Within optB88-vdW, Ga3N2Sb [R3] is found to have a computed band gap of 0.00 eV.
PbCuAgY [F-43m] was studied in PBEsol, where its bulk modulus equals 81 GPa.
Within PET-OMat-S (machine-learned potential), Fe5Ge [P-3m1] (-0.5% biaxial strain in the (11-20) plane) is found to have a volume of 11.6 Å³/atom.
ordered Mg0.75Zn0.25Se0.25Te0.75 [P3m1] was studied in r2SCAN, where its onset of strong absorption (10 per μm) equals 3.386 eV, its reflectance at 589 nm equals 20.41 %, its refractive index at 589 nm equals 2.648, its extinction coefficient at 589 nm equals 0.022, its refractive index at 193 nm equals 1.905 and its extinction coefficient at 193 nm equals 2.142.
half-Heusler SnPtMg was studied in PBEsol, where its lowest optical phonon at the zone centre (negative if imaginary) equals 145.1 cm⁻¹.
In6Al2O [Fm-3m] was studied in PBEsol, where its density equals 6.306 g/cm³, its mean distance to the nearest neighbour equals 2.552 Å, its lattice constant a equals 9.281 Å and its mean distance from the In site to its first shell of neighbours equals 2.343 Å.
CuCoIrTi [F-43m] was studied in LDA, where its magnetic moment equals 0.06 μB/atom.
Within PBEsol+D3, a sheet of Ga2Te3 is found to have an electron affinity of 4.48 eV.